Simulation summary

Pd6GaAl5 in #71 was studied in DFT (r2SCAN), where its Pd 4d orbital occupancy per atom equals 9.4, its DOS-weighted average of E − EF over occupied Pd 4d states equals -4.08 eV, its Ga 4s orbital occupancy per atom equals 1.0, its DOS-weighted average of E − EF over occupied Ga 4s states equals -7.95 eV, its Ga 4p orbital occupancy per atom equals 2.2 and its DOS-weighted average of E − EF over occupied Ga 4p states equals -4.30 eV. K2Pb(OH)6 in R-3 was studied in DFT (r2SCAN), where its K 3p orbital occupancy per atom equals 6.0, its occupied K 3p band centre relative to the VBM equals -11.06 eV, its Pb 6s orbital occupancy per atom equals 0.9, its occupied Pb 6s band centre relative to the VBM equals -6.85 eV, its Pb 6p orbital occupancy per atom equals 1.0 and its occupied Pb 6p band centre relative to the VBM equals -3.28 eV. Sr2Ir4Sn3Bi in #115 was studied in DFT (r2SCAN), where its Ir 5d orbital occupancy per atom equals 8.3, its DOS-weighted average of E − EF over occupied Ir 5d states equals -2.53 eV, its Sn 5s orbital occupancy per atom equals 1.5, its DOS-weighted average of E − EF over occupied Sn 5s states equals -8.04 eV, its Sn 5p orbital occupancy per atom equals 2.8 and its DOS-weighted average of E − EF over occupied Sn 5p states equals -3.50 eV. YTi3Bi4 in #69 was studied in DFT (r2SCAN), where its Bi 6p orbital occupancy per atom equals 3.6 and its DOS-weighted average of E − EF over occupied Bi 6p states equals -3.16 eV. Within r²SCAN+U, Tl2MnCrF6 in #139 is found to have a Cr 3d orbital occupancy per atom of 4.3, an occupied Cr 3d band centre relative to the VBM of -1.61 eV, a F 2p orbital occupancy per atom of 5.7 and an occupied F 2p band centre relative to the VBM of -5.79 eV. Within DFT (r2SCAN), LaRuSn3 in I4mm is found to have a La 5d orbital occupancy per atom of 2.1, a DOS-weighted average of E − EF over occupied La 5d states of -2.26 eV, a La 4f orbital occupancy per atom of 0.2, a DOS-weighted average of E − EF over occupied La 4f states of -1.34 eV, a Ru 4d orbital occupancy per atom of 7.6 and a DOS-weighted average of E − EF over occupied Ru 4d states of -2.08 eV. C16H18Br2N2Zn in #11 was studied in r²SCAN+rVV10, where its C 2p orbital occupancy per atom equals 2.8, its occupied C 2p band centre relative to the VBM equals -4.70 eV, its Br 4p orbital occupancy per atom equals 5.7 and its occupied Br 4p band centre relative to the VBM equals -1.05 eV. Within r²SCAN+rVV10, BaScGe in P4/nmm is found to have a Ge 4p orbital occupancy per atom of 3.9 and a DOS-weighted average of E − EF over occupied Ge 4p states of -2.17 eV. Within r²SCAN+rVV10, Na3Li3HgBr8 in #166 is found to have a Hg 5d orbital occupancy per atom of 10, an occupied Hg 5d band centre relative to the VBM of -5.48 eV, a Br 4p orbital occupancy per atom of 5.7 and an occupied Br 4p band centre relative to the VBM of -1.57 eV. CaIrAsO6 in P-31c was studied in DFT (r2SCAN), where its Ir 5d orbital occupancy per atom equals 6.3, its occupied Ir 5d band centre relative to the VBM equals -4.51 eV, its As 4s orbital occupancy per atom equals 0.7, its occupied As 4s band centre relative to the VBM equals -10.27 eV, its As 4p orbital occupancy per atom equals 1.1 and its occupied As 4p band centre relative to the VBM equals -6.76 eV. Within DFT (r2SCAN), Ca2Au3Zn4Sn in #115 is found to have a Sn 5p orbital occupancy per atom of 3.7 and a DOS-weighted average of E − EF over occupied Sn 5p states of -3.20 eV. LiInGaCl5 in #15 was studied in r²SCAN+rVV10, where its In 5s orbital occupancy per atom equals 1.9, its occupied In 5s band centre relative to the VBM equals -1.67 eV, its In 5p orbital occupancy per atom equals 0.7, its Ga 4s orbital occupancy per atom equals 0.9, its occupied Ga 4s band centre relative to the VBM equals -9.15 eV and its Ga 4p orbital occupancy per atom equals 1.5. Ba2LaCrO6 in C2/m was studied in r²SCAN+U, where its Ba 5p orbital occupancy per atom equals 5.9, its occupied Ba 5p band centre relative to the VBM equals -11.40 eV, its La 5d orbital occupancy per atom equals 1.4, its occupied La 5d band centre relative to the VBM equals -2.84 eV, its La 4f orbital occupancy per atom equals 0.3 and its occupied La 4f band centre relative to the VBM equals -1.80 eV. Eu3Bi4S9 in #62 was studied in r²SCAN+rVV10, where its S 3p orbital occupancy per atom equals 4.7 and its DOS-weighted average of E − EF over occupied S 3p states equals -3.77 eV. ZnCo2SbO6 in #1 was studied in r²SCAN+U, where its Zn 3d orbital occupancy per atom equals 9.9, its occupied Zn 3d band centre relative to the VBM equals -4.81 eV, its Co 3d orbital occupancy per atom equals 7.1, its occupied Co 3d band centre relative to the VBM equals -3.03 eV, its Sb 5s orbital occupancy per atom equals 0.7 and its occupied Sb 5s band centre relative to the VBM equals -8.60 eV. Within r²SCAN+rVV10, SbSeS5 in #1 is found to have a Sb 5s orbital occupancy per atom of 1.8, an occupied Sb 5s band centre relative to the VBM of -8.21 eV, a Sb 5p orbital occupancy per atom of 2.5, a Se 4p orbital occupancy per atom of 3.9, an occupied Se 4p band centre relative to the VBM of -3.22 eV and a S 3p orbital occupancy per atom of 4.2.